CsK2Fe3(P2O7)2Cl (P-1) by r2SCAN+U -> Bader volume averaged over Cs sites 35.5 Å3, Bader volume averaged over K sites 19.1 Å3, Bader volume averaged over Fe sites 11.0 Å3, Bader volume averaged over P sites 2.9 Å3, Bader volume averaged over O sites 16.0 Å3, Bader volume averaged over Cl sites 31.6 Å3
LaY2AlC (P4/mmm) by r2SCAN meta-GGA -> Bader volume averaged over La sites 24.3 Å3, Bader volume averaged over Y sites 18.4 Å3, Bader volume averaged over Al sites 45.4 Å3, Bader volume averaged over C sites 19.3 Å3
Y4Mg3Au (P4/mmm) by r2SCAN meta-GGA -> Bader volume averaged over Y sites 21.5 Å3, Bader volume averaged over Mg sites 29.6 Å3, Bader volume averaged over Au sites 35.9 Å3
V4O7F5 (P1) by r2SCAN+U -> Bader volume averaged over V sites 6.6 Å3, Bader volume averaged over O sites 14.6 Å3, Bader volume averaged over F sites 13.6 Å3